* clean Ge(111)-2×2 with adatoms, reaction SiF4(g) → SiF3* + F* (dissociative adsorption; SiF3 goes to the Ge rest atom and F to the Ge adatom) at an adatom and the nearest rest atom (bare Ge and bare Ge), 1.66 nm² cell: HSE06-D3(BJ)//r2SCAN+rVV10 (remark: r2SCAN+rVV10 missed its lab check on barriers; a higher saddle may lie on the way) activation barrier (from the adsorbed state) 0.68 eV, transition-state energy (relative to the separated reactants) 0.39 eV, reverse barrier 0.60 eV, overall barrier (largest rise from any state to a later one) 0.68 eV
* α-cristobalite SiO2(101) with 4.9 single silanols per nm², reaction Zn-O-H* + Zr(NMe2)4 → Zn-O-Zr(NMe2)3* + HNMe2 (next cycle's ligand exchange; following O-H* + ZnMe2 → O-ZnMe* + CH4 and then O-ZnMe* + H2O → O-Zn(OH)* + CH4; the grafted Zn is bonded to one O and one OH of the surface), 1.63 nm² cell: HSE06-D3(BJ)//r2SCAN+rVV10 (remark: r2SCAN+rVV10 missed its lab check on barriers; a barrierless path may exist) activation barrier (from the adsorbed state) 0.27 eV, transition-state energy (relative to the separated reactants) -1.62 eV, reverse barrier (from the adsorbed products) 1.23 eV, overall barrier (largest rise from any state to a later one, desorption included) 1.24 eV
* β-Si3N4(0001) with respective NH2 and NH surface densities of 6.0 and 6.0 nm⁻², reaction N-SiMe(NMe2)2* + NH3 → N-SiMe(NH2)(NMe2)* + HNMe2 (co-reactant's ligand exchange; following N-H* + SiMe(NMe2)3 → N-SiMe(NMe2)2* + HNMe2; the grafted Si is bonded to one NH of the surface), 1.50 nm² cell: RPBE//r2SCAN+rVV10 (remark: r2SCAN+rVV10 missed its lab check on barriers) activation barrier (from the adsorbed state) 1.74 eV, transition-state energy (relative to the separated reactants) 1.72 eV, reverse barrier (from the adsorbed products) 2.06 eV
* bare GaAs(110), etch step (*As)(*Br)GaBr2 → the surface without it + GaBr3(g) (GaBr3 leaving; once the site has reacted with 3 Br2), 1.35 nm² cell: RPBE//r2SCAN+rVV10 (remark: not checked against measurements; no saddle was found) activation barrier 0.00 eV
* bare α-Al2O3(1-102), etch step CF3I(g) → CF3 (on 1 Al and 1 O) + I (on 2 Al) (CF3I breaking its C-I bond), 1.22 nm² cell: r2SCAN+rVV10 (remark: not checked against measurements) activation barrier (from the adsorbed state) 1.73 eV, transition-state energy (relative to the separated reactants) 0.96 eV, reverse barrier 2.99 eV, overall barrier (largest rise from any state to a later one) 1.73 eV
* 2×1-reconstructed clean Si(001), reaction Si4H10(g) → Si2H5* + Si2H5* (dissociative adsorption; the two halves go to the two atoms of one dimer) at whichever two nearby dimer atoms give the lowest path (bare Si and bare Si), 2.36 nm² cell: r2SCAN+rVV10 (remark: this method missed its lab check on barriers) activation barrier (from the adsorbed state) 0.40 eV, transition-state energy (relative to the separated reactants) -0.58 eV, reverse barrier 2.31 eV, overall barrier (largest rise from any state to a later one) 0.40 eV
* unpassivated W(110) surface, reaction Me* → CH2* + H* (ligand's decomposition on a metal; following CH4 → Me* + H), 1.13 nm² cell: rev-vdW-DF2//r2SCAN+rVV10 activation barrier 0.57 eV, reverse barrier 0.87 eV
* otherwise clean GaP(110), reaction CH3* + H* → CH4(g) (recombinative desorption) at two bonded surface atoms (Ga-CH3 and P-H), 1.25 nm² cell: HSE06-D3(BJ)//r2SCAN+rVV10 (remark: r2SCAN+rVV10 missed its lab check on barriers; a higher saddle may lie on the way) activation barrier 1.89 eV, reverse barrier (from the adsorbed products) 1.88 eV
* HfSiO4 (amorphous), reaction Si-O + NH3 → Si-NH2 + H-O of one molecule with one Si-O bond, at one 1.62 Å bond picked as typical, with the attacked Si bonded to 4 O, and the leaving O to 2 Si at an angle of 138° to the bond: PBE0-D3(BJ) on r2SCAN+rVV10 geometries (remark: barely checked against measurements; a learned potential made the glass; other bonds change too; probably about 0.2 eV too low, to judge by coupled cluster on molecules; the search is unsure in glasses with a metal; includes the molecule's move from another atom, where it may react more easily) activation barrier (from the molecule's lowest state beside the bond) 2.43 eV
* hydroxylated m-HfO2(001) with 7.6 bridging OH per nm², reaction O-Zr(C5H5)(NMe2)2* + H2O → O-Zr(C5H5)(NMe2)(OH)* + HNMe2 (co-reactant's ligand exchange; following O-H* + ZrCp(NMe2)3 → O-Zr(C5H5)(NMe2)2* + HNMe2; the grafted Zr is bonded to two O and one OH of the surface), 1.06 nm² cell: HSE06-D3(BJ)//r2SCAN+rVV10 (remark: r2SCAN+rVV10 missed its lab check on barriers; a higher saddle may lie on the way; the barrier may be largely the molecule's release from another site) activation barrier (from the adsorbed state) 0.79 eV, transition-state energy (relative to the separated reactants) -0.07 eV, reverse barrier (from the adsorbed products) 1.11 eV
* otherwise clean 2×2-reconstructed InP(111)A, reaction AsH3(g) + CH3* → AsH2* + CH4(g) (exchange with a surface group; the molecule's H atom bonds to the surface group's C atom, and the rest of the molecule stays on the surface) at a surface In atom, a neighbouring P bears H, 1.80 nm² cell: HSE06-D3(BJ)//r2SCAN+rVV10 (remark: not checked against measurements) activation barrier (from the adsorbed state) 0.84 eV, transition-state energy (relative to the separated reactants) 0.25 eV, reverse barrier (from the adsorbed products) 1.70 eV